r2SCAN ΔSCF on r2SCAN+rVV10 geometries predicts that a C atom (in C4H11N2, which has no bond to the surface; bonded to 3 H and N; one of 2 alike) of reacted N,N'-dimethylacetamidine (turned into C4H11N2 (with H from the slab, with no bond to the surface)) on (101) surface of α-cristobalite SiO2 with a single-silanol density of 4.9 nm⁻² (surface concentration Γ = 0.61 nm⁻²) (remark: its lab check passed, but had no case like this; other products may be lower) has a BE(C 1s) relative to E_vac of the surface prior to adsorption (single-line experimental calibration) of 292.04 eV.
HSE06 ΔSCF on r2SCAN+rVV10 geometries gives a C atom (bonded to 2 H and 2 C) of intact adsorbed Si(nPr)(OMe)3 on hydroxylated monoclinic HfO2(-111) surface (2.3 terminal OH/nm², 2.3 bridging OH/nm²) (surface concentration Γ = 0.76 nm⁻²) (remark: its lab check passed, but had no case like this) a BE(C 1s) relative to E_vac of the surface prior to adsorption (single-line experimental calibration) of 289.37 eV.
PBEsol ΔSCF on r2SCAN+rVV10 geometries gives a C atom (bonded to 3 F and C; C-F 1.35 Å, C-C 1.52 Å) of intact adsorbed hexafluoroacetylacetone (enol) on adsorbate-free Ru (0001) facet (surface concentration Γ = 0.99 nm⁻²) (remark: its lab check passed, but had no case like this) a C 1s core-electron binding energy (CEBE) from EF on a scale anchored to one measured line of 290.89 eV.
PBEsol ΔSCF on r2SCAN+rVV10 geometries predicts that a C atom (in C2H5S; bonded to 2 H, C and S) of reacted EtSH (split into C2H5S (on Mo) and H (on Mo)) on Mo(110), with half a layer of O in threefold hollows (2×1) (coverage 0.89 per nm²) (remark: its lab check passed, but had no case like this; other products may be lower) has a C 1s core-electron binding energy (CEBE) from EF on a scale anchored to one measured line of 284.66 eV.
HSE06 ΔSCF on r2SCAN+rVV10 geometries predicts that a C atom (in C6H15InN; bonded to 3 H and In) of reacted (3-dimethylaminopropyl)dimethylindium (split into C6H15InN (on O) and CH3 (on In)) on pristine surface of amorphous InGaZnO4 (surface concentration Γ = 0.86 nm⁻²) (remark: its lab check passed, but had no case like this; one small patch, and a learned potential made the glass; other products may be lower) has a BE(C 1s) relative to E_vac of the surface prior to adsorption (single-line experimental calibration) of 289.72 eV.
PBEsol ΔSCF on r2SCAN+rVV10 geometries predicts that a C atom (in C4H12NSi; bonded to 3 H and N; one of 2 alike) of reacted SiMe3(NMe2) (split into C4H12NSi (on Ir and O) and CH3 (on O)) on Ir(111)-(2×2)-O (θ = 1/4, fcc sites) (surface concentration Γ = 0.98 nm⁻²) (remark: its lab check passed, but had no case like this; other products may be lower) has a C 1s core-electron binding energy (CEBE) from EF on a scale anchored to one measured line of 285.17 eV.
HSE06 ΔSCF on r2SCAN+rVV10 geometries predicts that a C atom (in CH3; bonded to 3 H, and to Al of the surface) of reacted AlMe3 (split into C2H6Al (on Al and N) and CH3 (on Al)) on pristine AlN (10-10) facet (surface concentration Γ = 1.08 nm⁻²) (remark: its lab check passed, but had no case like this; other products may be lower) has a BE(C 1s) relative to E_vac of the surface prior to adsorption (single-line experimental calibration) of 287.76 eV.
r2SCAN ΔSCF on r2SCAN+rVV10 geometries predicts that a C atom (bonded to 2 O and C) of intact adsorbed CF3COOH on surface-hydroxylated (0001) α-Al2O3 (areal density of bridging OH = 15.3 nm⁻²) (surface concentration Γ = 0.73 nm⁻²) (remark: its lab check passed, but had no case like this; partly dissociated, with a bond stretched by over 18%; less sure, as electrons probably drifted into a level that the hole pulls down) has a BE(C 1s) relative to E_vac of the surface prior to adsorption (single-line experimental calibration) of 293.61 eV.
r2SCAN ΔSCF on r2SCAN+rVV10 geometries predicts that a C atom (bonded to 3 H and C; C-C 1.53 Å; one of 2 alike) of intact adsorbed GaEt3 on pristine RuAl (110) facet (surface concentration Γ = 1.00 nm⁻²) (remark: its lab check passed, but had no case like this; partly dissociated, with a bond stretched by over 18%; at best metastable, as a reacted form is lower) has a C 1s core-electron binding energy (CEBE) from EF on a scale anchored to one measured line of 284.55 eV.
PBEsol ΔSCF on r2SCAN+rVV10 geometries predicts that a C atom (bonded to O and 2 C) of intact adsorbed hexafluoroacetylacetone (enol) on bare TiN(100) (coverage 0.86 per nm²) (remark: its lab check passed, but had no case like this; at best metastable, as a reacted form is lower) has a C 1s core-electron binding energy (CEBE) from EF on a scale anchored to one measured line of 286.29 eV.
PBEsol ΔSCF on r2SCAN+rVV10 geometries gives a C atom (bonded to H and 2 C; one of 3 alike) of intact adsorbed aniline on p(2×2) asymmetric-dimer reconstruction of clean Si(100) (surface concentration Γ = 0.85 nm⁻²) (remark: less sure, as electrons probably drifted into a level that the hole pulls down) a BE(C 1s) relative to E_vac of the surface prior to adsorption (single-line experimental calibration) of 289.59 eV.